DFT results

## ordered CdS0.5Se0.5 (space group P4/mmm), (110) facet, d_slab = 5.5 Å
GGA-PBEsol results
E_surf: 0.28 J m⁻²

## ordered In1.5Ga0.5O3 (space group R3)
DFT-LDA results
calculated largest eigenvalue gap in the neighborhood of the Fermi level: 1.013 eV
calculated E_LUMO − E_HOMO: 1.013 eV

## SeS (space group P4/mmm), (001) facet, d_slab = 13.7 Å
r²SCAN results
near-Fermi-level density of states (DOS, window half-width ≈ 0.2 eV): 0.396 states/eV per atom

## Co3NiSi8 (space group Pmmm), Pt_{Co} center (site 2 of 2), site fraction 1/6
MACE-MPA-0 (machine-learned potential) results
ΔE_sub: 0.40 eV

## CoNiAs2 (space group P-3m1), (11-20) facet, d_slab = 3.6 Å
GGA-PBEsol results
electron work function: 4.84 eV

## thortveitite-type Cd2As2O7, (110) facet, d_slab = 10.9 Å
GGA-PBE results
ionization potential: 7.09 eV

## Al2Ge2O7 (space group C2/c), (001) facet, d_slab = 9.1 Å
GGA-PBEsol results
ionization potential: 7.98 eV

## TlGaTe2 (space group I4/mcm)
PET-OMat-S (machine-learned potential) results
bulk modulus B: 20 GPa

## Sr4Bi3 (space group I-43d), Ge_{Bi} center, x_Ge = 16.7%
SCAN results
remark: doubtful
near-Fermi-level density of states (DOS, window half-width ≈ 0.4 eV): 0.653 states/eV per atom

## W4Ni (space group Fmmm)
r²SCAN results
calculated band gap: 0.00 eV

## HfVS4 (space group Pc)
DFT-LDA results
remark: doubtful: it includes the strain energy of another functional's geometry
E_f: -1.29 eV per atom

## Cu2SnBi (space group P-6m2), (11-20) facet, d_slab = 6.4 Å
optB88-vdW results
E_surf: 0.86 J m⁻²